Within PBEsol at r2SCAN's lattice, a pair made of an interstitial H atom and a vacancy on the O sublattice in MgO [Fm-3m] (charge +1, Oh symmetry, local vibrational mode: the only one, 3-fold degenerate) (remark: the H fills the vacancy) is found to have a harm. freq. of 980 cm-1.